compound; method; theoretical smallest valence-to-conduction band gap at the same k-point [eV]
rock-salt calcium telluride; GW (G₀W₀@PBE); 4.111